DFT results

HSE06 run on tetragonal calcium titanate, +1.5% uniaxial strain along [110], other dimensions held (remark: doubtful) finished: mean electron effective mass = 0.77 electron masses
r2SCAN+rVV10 run on MgLa2ZrO6 [R-3, rhombohedral] finished: mean electron effective mass = 1.99 electron masses
PBEsol run on MgB2GeN4 [I-42m, tetragonal] finished: mean electron effective mass = 0.58 electron masses
PBEsol run on Cs2TlCl5 [I4mm, tetragonal], +1.5% uniaxial strain along [110] finished: mean electron effective mass = 0.62 electron masses
rev-vdW-DF2 run on carbon diselenide [Pa-3, cubic], at 6 GPa finished: mean electron effective mass = 1.36 electron masses
r2SCAN+rVV10 run on C10H10F6ClN2P [C2/m], +1.5% shear strain between [100] and [010] (remark: doubtful) finished: mean electron effective mass = 3.23 electron masses
PBEsol run on K2CdSnI6 [R3, rhombohedral], +2% biaxial strain in the (0001) plane finished: mean electron effective mass = 0.38 electron masses
PBEsol run on MgSc2GeO6 [P-6m2, hexagonal] finished: mean electron effective mass = 0.64 electron masses
SOGGA run on C14H10 [P2_1, monoclinic], at 2 GPa (remark: doubtful) finished: mean electron effective mass = 2.40 electron masses
PBEsol+D3(BJ) run on C2H6Hg [P21/c], at 0.5 GPa finished: mean electron effective mass = 0.82 electron masses
r2SCAN run on silicon [C2/m, monoclinic] finished: mean electron effective mass = 0.30 electron masses [experiment: Si (phase not stated): electron mass = 0.19 m_e (smallest effective mass)]
LDA run on gallium(II) sulfide [Pnnm, orthorhombic] finished: mean electron effective mass = 0.35 electron masses